Calculated properties

DFT-r2SCAN predicts that Li2Au2GaGe (space group P-6m2) has an unscreened free-electron (Drude) plasma energy of 7.00 eV, a smallest principal Drude plasma energy ħω_p of 6.75 eV, a lowest volume plasmon energy E_p of 11.13 eV, a LSPR quality factor −ε′/ε″ (λ = 633 nm) of 0.52, a solar-weighted absorptance of an optically thick sample of 29 % and a visible transmittance T_vis at a film thickness of 10 nm of 23 %.

r²SCAN+U predicts that the calcium manganese oxide Ca₂MnO₃ (space group Immm) has an a-axis electron effective mass of 0.47 m0, an electron effective mass along b of 0.48 m0 and a m_e* along c of 0.52 m0.